PdPt3Mo2 (space group Pmm2), (110) surface, 9.0 Å thick film / EAM (force field) / surface energy per unit area: 1.93 J m⁻²
VNb2CN2 (space group I4/mmm), (110) surface, 6.5 Å thick film / PET-OMat-S (machine-learned potential) / surface energy per unit area: 1.04 J m⁻²
In3Ni2 (space group P-3m1), (0001) surface, 10.7 Å thick film / DFT (PBEsol) (remark: doubtful: it includes the strain energy of another functional's geometry) / surface energy per unit area: 1.33 J m⁻²
NiPd (space group P-6m2), (11-20) surface, 6.8 Å thick film / PET-OMat-S (machine-learned potential) / surface energy per unit area: 1.63 J m⁻²
Al2CuMg (space group Cmcm), (001) surface, 10.7 Å thick film / DFT-LDA (remark: doubtful: it includes the strain energy of another functional's geometry) / surface energy per unit area: 1.71 J m⁻²
WNb (space group Cmme), (010) surface, 9.1 Å thick film / WC (remark: doubtful: it includes the strain energy of another functional's geometry) / surface energy per unit area: 2.95 J m⁻²
Co (space group Fm-3m), (111) surface, 10.0 Å thick film / DFT (PBEsol) (remark: doubtful) / surface energy per unit area: 3.07 J m⁻²; vs observed: Co (Fm-3m): mean surface energy = 2.282 J/m² (high temperature, near melting point)
ScAlN2 (space group P3m1), (11-20) surface, 5.0 Å film / PET-OMAD-S (machine-learned potential) / surface energy per unit area: 1.66 J m⁻²
MgSiN2 (space group R-3m), (10-10) surface, 4.1 Å thick film / DFT (PBEsol) / surface energy per unit area: 2.81 J m⁻²
FeSi-type AlPt, (110) surface, 10.3 Å thick film / PET-OMAD-S (machine-learned potential) / surface energy per unit area: 1.83 J m⁻²
PbF2 (space group Fm-3m), (111) surface, 10.2 Å thick film / PET-OMat-S (machine-learned potential) / surface energy per unit area: 0.22 J m⁻²
CsCl-type LiPd (space group Pm-3m), (110) surface, 10.4 Å film / DFT (PBE) / surface energy per unit area: 1.02 J m⁻²
Co3MgO4 (space group C2/m), (100) surface, 9.5 Å thick film / DFT (PBEsol) (remark: not the ground state) / surface energy per unit area: 1.30 J m⁻²
TiVO4 (space group P-421m), (100) surface, 4.6 Å film / DFT (PBEsol) / surface energy per unit area: 0.82 J m⁻²
Ru3W (space group P6_3/mmc), (0001) surface, 8.6 Å thick film / DFT (PBEsol) / surface energy per unit area: 2.82 J m⁻²
ordered Al0.25Ga0.75As (space group Cm), (010) surface, 6.0 Å thick film / DFT-LDA / surface energy per unit area: 0.78 J m⁻²